DFT results

When LaTaNbGe2 (I-4m2) is calculated with DFT (r2SCAN), the 400–700 nm absorption cross section per volume of a sphere in water in the small-particle limit is 12 μm²/μm³ and the 700–1350 nm absorption cross section per volume of a sphere in water in the small-particle limit is 4.3 μm²/μm³.
When CrSi2-type NbGe2 is calculated with DFT (r2SCAN), the 400–700 nm absorption cross section per volume of a sphere in water in the small-particle limit is 7.6 μm²/μm³ and the 700–1350 nm absorption cross section per volume of a sphere in water in the small-particle limit is 3.1 μm²/μm³.
We ran DFT (r2SCAN) on Ga4 Ir1 Rh3 (P4/mmm, no. 123) and found that its 400–700 nm absorption cross section per volume of a sphere in water in the small-particle limit is 15 μm²/μm³ and its 700–1350 nm absorption cross section per volume of a sphere in water in the small-particle limit is 7.4 μm²/μm³.
We ran DFT (r2SCAN) on ZrPdCu (I4mm) and found that its 400–700 nm absorption cross section per volume of a sphere in water in the small-particle limit is 11 μm²/μm³ and its 700–1350 nm absorption cross section per volume of a sphere in water in the small-particle limit is 5.8 μm²/μm³.
When SrCaAg (Pnma) is calculated with DFT (r2SCAN), the 400–700 nm absorption cross section per volume of a sphere in water in the small-particle limit is 61 μm²/μm³ and the 700–1350 nm absorption cross section per volume of a sphere in water in the small-particle limit is 5.2 μm²/μm³.
We ran DFT (r2SCAN) on La8 Ru1 Zn2 (C2/m, no. 12) and found that its 400–700 nm absorption cross section per volume of a sphere in water in the small-particle limit is 16 μm²/μm³ and its 700–1350 nm absorption cross section per volume of a sphere in water in the small-particle limit is 4.0 μm²/μm³.
When Al1 Pd5 Sb1 (P4/mmm, no. 123) is calculated with DFT (r2SCAN), the 400–700 nm absorption cross section per volume of a sphere in water in the small-particle limit is 16 μm²/μm³ and the 700–1350 nm absorption cross section per volume of a sphere in water in the small-particle limit is 2.6 μm²/μm³.
We ran DFT (r2SCAN) on Al1 In1 Ni2 Pd2 Ti2 (P-4m2, no. 115) and found that its 400–700 nm absorption cross section per volume of a sphere in water in the small-particle limit is 13 μm²/μm³ and its 700–1350 nm absorption cross section per volume of a sphere in water in the small-particle limit is 6.9 μm²/μm³.
We ran DFT (r2SCAN) on Y2Au4Zn3In (P-4m2) and found that its 400–700 nm absorption cross section per volume of a sphere in water in the small-particle limit is 28 μm²/μm³ and its 700–1350 nm absorption cross section per volume of a sphere in water in the small-particle limit is 3.4 μm²/μm³.
When Ce1 Hf2 N4 (Cmcm, no. 63) is calculated with DFT (r2SCAN), the 400–700 nm absorption cross section per volume of a sphere in water in the small-particle limit is 14 μm²/μm³ and the 700–1350 nm absorption cross section per volume of a sphere in water in the small-particle limit is 1.9 μm²/μm³.
We ran DFT (r2SCAN) on In2Ga4Sn3 (C2/m) and found that its 400–700 nm absorption cross section per volume of a sphere in water in the small-particle limit is 4.8 μm²/μm³ and its 700–1350 nm absorption cross section per volume of a sphere in water in the small-particle limit is 1.2 μm²/μm³.
When Pd7InGa2 (I4/mmm) is calculated with DFT (r2SCAN), the 400–700 nm absorption cross section per volume of a sphere in water in the small-particle limit is 19 μm²/μm³ and the 700–1350 nm absorption cross section per volume of a sphere in water in the small-particle limit is 4.8 μm²/μm³.